wurtzite Al0.67Sc0.33N co-doped with Mg on 2.08% of cation sites and O on 2.08% of anion sites, stress-free, one quasi-random Al31Sc16MgN47O cell, lowest unconstrained path found for polarization reversal in 48 formula units
functional: PBEsol
remark: not checked against measurements
energy barrier for polarization reversal: 63.8 meV per formula unit

polar orthorhombic (Pca21) ZrO2 with Ce on 12.5% of the cation sites, stress-free, one quasi-random Zr28Ce4O64 cell, lowest unconstrained path found for polarization reversal in 32 formula units
functional: HSE06 on r²SCAN+rVV10 geometries
remark: not checked against measurements
energy barrier for polarization reversal: 22.3 meV per formula unit

polar orthorhombic (Pca21) Hf0.5Zr0.5O2 with La on 6.25% of the cation sites and compensating vacancies on 1.56% of the O sites, (001) film at -2% biaxial strain, one quasi-random Hf15Zr15La2O63 cell, uniform polarization reversal with the polar and spacer layers swapping roles
functional: r2SCAN
remark: not checked against measurements
energy barrier for polarization reversal: 61.6 meV per formula unit
relative energy of the reversed state (initial state = 0, dopants not redistributed): 40.1 meV per formula unit
spontaneous polarization Ps (half the switched charge along c): 53.1 μC cm⁻²

Hf0.5Zr0.5O2 in the polar orthorhombic phase (space group Pca2_1, No. 29) with uncompensated V_O on 1.56% of O sites, (001) film at -2% biaxial strain, one quasi-random Hf16Zr16O63 cell, uniform polarization reversal with the polar and spacer layers swapping roles
functional: LDA
remark: not checked against measurements
energy barrier for polarization reversal: 54.6 meV per formula unit
relative energy of the reversed state (initial state = 0, dopants not redistributed): 5.0 meV per formula unit
spontaneous polarization Ps (half the switched charge along c): 62.4 μC cm⁻²

polar orthorhombic (Pca21) ZrO2 with Mg on 3.12% of the cation sites and compensating vacancies on 1.56% of the O sites, (111) film at 0% biaxial strain, one quasi-random Zr31MgO63 cell, uniform polarization reversal with the polar and spacer layers swapping roles
functional: PBEsol
remark: not checked against measurements
energy barrier for polarization reversal: 42.0 meV per formula unit
relative energy of the reversed state (initial state = 0, dopants not redistributed): 19.8 meV per formula unit
spontaneous polarization Ps (half the switched charge along c): 50.2 μC cm⁻²

polar orthorhombic (Pca21) HfO2 with Ca on 3.12% of the cation sites and compensating vacancies on 1.56% of the O sites, (111) film at +1% biaxial strain, one quasi-random Hf31CaO63 cell, uniform polarization reversal through the tetragonal structure
functional: r²SCAN+rVV10
remark: not checked against measurements; the tetragonal structure is no minimum here, so the path may pass by others
energy barrier for polarization reversal: 61.1 meV per formula unit
relative energy of the reversed state (initial state = 0, dopants not redistributed): 14.1 meV per formula unit
spontaneous polarization Ps (half the switched charge along c): 47.2 μC cm⁻²
OOP spontaneous polarization: 27.2 μC cm⁻²

polar Pca2₁ phase of Hf0.5Zr0.5O2 with 12.5 cat.% Gd and 12.5 cat.% Nb, stress-free, one quasi-random Hf12Zr12Gd4Nb4O64 cell, uniform polarization reversal through the tetragonal structure
functional: PBEsol
remark: not checked against measurements
energy barrier for polarization reversal: 28.7 meV per formula unit
relative energy of the reversed state (initial state = 0, dopants not redistributed): -4.9 meV per formula unit
spontaneous polarization Ps (half the switched charge along c): 53.1 μC cm⁻²

polar Pca2₁ phase of Hf0.5Zr0.5O2 with 6.25 cat.% Al and 6.25 cat.% Ta, stress-free, one quasi-random Hf14Zr14Al2Ta2O64 cell, uniform polarization reversal with oxygen crossing the cation planes, through Pbcm
functional: r²SCAN+rVV10
remark: not checked against measurements
energy barrier for polarization reversal: 143.3 meV per formula unit
relative energy of the reversed state (initial state = 0, dopants not redistributed): 3.3 meV per formula unit
spontaneous polarization Ps (half the switched charge along c): 74.1 μC cm⁻²

wurtzite-structure AlN with 16.7% of its cation sites occupied by Gd, (0001) film at +2% biaxial strain, one quasi-random Al40Gd8N48 cell, lowest unconstrained path found for polarization reversal in 48 formula units
functional: LDA
remark: not checked against measurements
energy barrier for polarization reversal: 59.2 meV per formula unit

polar orthorhombic (Pca21) Hf0.5Zr0.5O2 with Ge on 6.25% of the cation sites, (001) film at -2% biaxial strain, one quasi-random Hf15Zr15Ge2O64 cell, lowest unconstrained path found for polarization reversal in 32 formula units
functional: LDA
remark: not checked against measurements
energy barrier for polarization reversal: 16.2 meV per formula unit

polar orthorhombic HfO2 (space group Pca2₁), (111) film at +1% biaxial strain, uniform polarization reversal with oxygen crossing the cation planes, through Pbcm
functional: LDA
remark: not checked against measurements
energy barrier for polarization reversal: 178.8 meV per formula unit
spontaneous polarization Ps (half the switched charge along c): 68.6 μC cm⁻²

wurtzite-structure AlN with 6.25% of its cation sites occupied by B, stress-free, one quasi-random Al45B3N48 cell, lowest unconstrained path found for polarization reversal in 48 formula units
functional: PBEsol
remark: not checked against measurements
energy barrier for polarization reversal: 83.7 meV per formula unit

magnesium- and titanium-codoped wurtzite AlN, with 8.33% and 8.33% of cation sites occupied, respectively, (0001) film at 0% biaxial strain, one quasi-random Al40Mg4Ti4N48 cell, lowest unconstrained path found for polarization reversal in 48 formula units
functional: HSE06 on r²SCAN+rVV10 geometries
remark: not checked against measurements
energy barrier for polarization reversal: 76.2 meV per formula unit

magnesium- and vanadium-codoped wurtzite AlN, with 16.7% and 8.33% of cation sites occupied, respectively, stress-free, one quasi-random Al36Mg8V4N48 cell, uniform polarization reversal through the layered hexagonal structure
functional: r2SCAN
remark: not checked against measurements
energy barrier for polarization reversal: 156.4 meV per formula unit
relative energy of the reversed state (initial state = 0, dopants not redistributed): 6.9 meV per formula unit
spontaneous polarization Ps (half the switched charge along c): 131.1 μC cm⁻²

polar orthorhombic (Pca21) HfO2 with La on 6.25% of the cation sites and compensating vacancies on 1.56% of the O sites, stress-free, one quasi-random Hf30La2O63 cell, lowest unconstrained path found for polarization reversal in 32 formula units
functional: PBEsol
remark: not checked against measurements
energy barrier for polarization reversal: 44.7 meV per formula unit

polar orthorhombic (Pca21) ZrO2 with Y on 6.25% of the cation sites and compensating vacancies on 1.56% of the O sites, (001) film at -2% biaxial strain, one quasi-random Zr30Y2O63 cell, lowest unconstrained path found for polarization reversal in 32 formula units
functional: PBEsol
remark: not checked against measurements
energy barrier for polarization reversal: 23.4 meV per formula unit

wurtzite-structure GaN with 41.7% of its cation sites occupied by Lu, stress-free, one quasi-random Ga28Lu20N48 cell, uniform polarization reversal through the layered hexagonal structure
functional: HSE06 on r²SCAN+rVV10 geometries
remark: not checked against measurements
energy barrier for polarization reversal: 185.2 meV per formula unit

polar orthorhombic (Pca21) HfO2 with Mg on 3.12% of the cation sites and compensating vacancies on 1.56% of the O sites, (001) film at 0% biaxial strain, one quasi-random Hf31MgO63 cell, uniform polarization reversal through the tetragonal structure
functional: r2SCAN
remark: not checked against measurements; the tetragonal structure is distorted
energy barrier for polarization reversal: 70.1 meV per formula unit
relative energy of the reversed state (initial state = 0, dopants not redistributed): 9.4 meV per formula unit
spontaneous polarization Ps (half the switched charge along c): 48.4 μC cm⁻²

wurtzite GaN with Ca on 16.7% of the cation sites and Si on 16.7% of the cation sites, stress-free, one quasi-random Ga32Ca8Si8N48 cell, lowest unconstrained path found for polarization reversal in 48 formula units
functional: LDA
remark: not checked against measurements
energy barrier for polarization reversal: 85.1 meV per formula unit

wurtzite GaN with Sc on 12.5% of the cation sites, stress-free, one quasi-random Ga42Sc6N48 cell, lowest unconstrained path found for polarization reversal in 48 formula units
functional: r²SCAN+rVV10
remark: not checked against measurements
energy barrier for polarization reversal: 106.4 meV per formula unit

magnesium- and niobium-codoped wurtzite GaN, with 4.17% and 2.08% of cation sites occupied, respectively, stress-free, one quasi-random Ga45Mg2NbN48 cell, uniform polarization reversal through the layered hexagonal structure
functional: PBEsol
remark: not checked against measurements
energy barrier for polarization reversal: 409.9 meV per formula unit
relative energy of the reversed state (initial state = 0, dopants not redistributed): 0.4 meV per formula unit
spontaneous polarization Ps (half the switched charge along c): 132.1 μC cm⁻²

polar orthorhombic (Pca21) Hf0.5Zr0.5O2 with Ca on 3.12% of the cation sites and compensating vacancies on 1.56% of the O sites, (111) film at -3% biaxial strain, one quasi-random Zr16Hf15CaO63 cell, uniform polarization reversal with the polar and spacer layers swapping roles
functional: HSE06 on r²SCAN+rVV10 geometries
remark: not checked against measurements
energy barrier for polarization reversal: 26.2 meV per formula unit

magnesium- and hafnium-codoped wurtzite GaN, with 12.5% and 12.5% of cation sites occupied, respectively, stress-free, one quasi-random Ga36Mg6Hf6N48 cell, lowest unconstrained path found for polarization reversal in 48 formula units
functional: r²SCAN+rVV10
remark: not checked against measurements
energy barrier for polarization reversal: 89.1 meV per formula unit

charge-compensated Al/Sc co-doped polar orthorhombic HfO2 (Pca2_1) with Al on 3.12% and Sc on 3.12% of cation sites and vacancies on 1.56% of O sites, stress-free, one quasi-random Hf30AlScO63 cell, lowest unconstrained path found for polarization reversal in 32 formula units
functional: r2SCAN
remark: not checked against measurements
energy barrier for polarization reversal: 61.2 meV per formula unit